DFT results

In substituting for Be in wurtzite beryllium oxide [P6₃mc] (+1 charge state, 1 × 10²⁰ defects per cm³, excluding phonon scattering by free carriers) was studied in HSE06 (partly with r2SCAN force constants) + T-matrix and Boltzmann transport (remark: the same calculation in r2SCAN missed its lab check on dopants that give free carriers; the defect's scattering is probably a little low; from a small supercell, whose images affect the defect strongly), where its lattice thermal conductivity at 300 K (perpendicular to c) equals 153 W/(m K) and its lattice thermal conductivity at 300 K (along c) equals 161 W/(m K).

Within DFT (PBEsol), (Ba, Ta) co-doped anatase TiO₂ (1 Ba_Ti + 2 Ta_Ti in 16 f.u.) (minimum-energy configuration among those examined, at zero applied stress) (remark: the same calculation in r2SCAN+rVV10 missed its lab check; the rutile cell is partly reconstructed; the rutile cell can't hold a distortion that may lower it; these methods wrongly put other TiO2 phases below rutile) is found to have an energy relative to the rutile phase of -103.3 meV per formula unit.